Ti4Mo(010) slab in P21/m, 8.7 Å film | rev-vdW-DF2 (remark: doubtful: it includes the strain energy of another functional's geometry) | surface formation energy: 2.11 J/m^2